Computed values

DFT-PBEsol predicts that the (100) face of monoclinic Ba2CaB2O6 in #12 (t_film = 4.2 Å) has a valence band maximum below the vacuum level of 3.70 eV.
AM05 gives a (100) film of Al2O3 (about 12 Å thick, with Sc for the outermost Al) a valence band maximum below the vacuum level of 6.50 eV.
vdW-DF-C09 gives the (100) face of monoclinic CdSn2O3 in #12 (t_film = 9.1 Å) a valence band maximum below the vacuum level of 4.45 eV.
r2SCAN+D3(BJ) predicts that a sheet of AgP2SbSe6 in C2 (1 layer) has a valence band maximum below the vacuum level of 5.60 eV.
DFT (LDA) predicts that a nanosheet of orthorhombic PbGePBr in #31 (2L) has a valence band maximum below the vacuum level of 5.47 eV.
optB88-vdW gives the (11-20) surface of CdZn4Se3Te2 in R3m (8.3 Å film) a valence band maximum below the vacuum level of 5.53 eV.
HSE06@PBE predicts that a sheet of ZnSnBr6 has a valence band maximum below the vacuum level of 7.92 eV.
DFT-HSE06 gives the (11-20) face of rhombohedral Sc3AlN4 in #166 (t_film = 4.6 Å) a valence band maximum below the vacuum level of 3.79 eV.
DFT-PBEsol predicts that the (100) surface of In5N2P3 in Imm2 (7.8 Å film) has a valence band maximum below the vacuum level of 5.24 eV.
DFT-PBE predicts that the (100) face of orthorhombic MgZnO2 in #31 (t_film = 9.9 Å) has a valence band maximum below the vacuum level of 5.75 eV.
DFT-r2SCAN predicts that the (11-20) face of rhombohedral Ga2Al3PSb4 in #160 (t_film = 8.5 Å) has a valence band maximum below the vacuum level of 5.07 eV.
DFT-PBE gives a (110) film of SrTe (about 9 Å thick) a valence band maximum below the vacuum level of 4.22 eV.
DFT-PBE predicts that a nanosheet of monoclinic Ga3Se2S in #8 (1-layer) has a valence band maximum below the vacuum level of 5.95 eV.
PBEsol+U predicts that the (11-20) surface of Tl2TiF6 in P-3m1 (11.8 Å film) has a valence band maximum below the vacuum level of 7.52 eV.
HSE06@PBE predicts that the (110) face of cubic LiI in #225 (t_film = 17.0 Å) has a valence band maximum below the vacuum level of 6.54 eV. Measurements on LiI (Fm-3m) find an ionisation energy of 7.3 eV (photoemission threshold).
HSE06+D3(BJ) predicts that the (10-10) face of wurtzite InSb (t_film = 15.9 Å) has a valence band maximum below the vacuum level of 4.86 eV. In experiments on InSb (F-43m), the ionisation energy is 4.77 eV (photothreshold).
HSE06@PBE gives the (111) face of cubic SnF2 in #225 (t_film = 16.7 Å) a valence band maximum below the vacuum level of 6.38 eV.
DFT-PBEsol predicts that the (11-20) face of trigonal Cd2HgS2Te in #156 (t_film = 4.3 Å) has a valence band maximum below the vacuum level of 5.61 eV.
HSE06@PBE gives a sheet of InGaSeTe in Cm (2 layers) a valence band maximum below the vacuum level of 5.50 eV.
DFT (LDA) gives the (010) face of orthorhombic In3P2As in #44 (t_film = 12.6 Å) a valence band maximum below the vacuum level of 5.22 eV.
DFT-PBEsol gives the (11-20) face of trigonal CdHgSTe in #156 (t_film = 8.7 Å) a valence band maximum below the vacuum level of 5.48 eV.
TPSS predicts that the (010) surface of LiSrSb in Pnma (9.5 Å film) has a valence band maximum below the vacuum level of 3.01 eV.
MS2 gives a nanosheet of monoclinic InGa3Se4 in #8 (1-layer) (remark: doubtful) a valence band maximum below the vacuum level of 6.09 eV.
r2SCAN+D3(BJ) gives a sheet of Mo2S3Se in Cm (2 layers) (remark: doubtful) a valence band maximum below the vacuum level of 5.13 eV.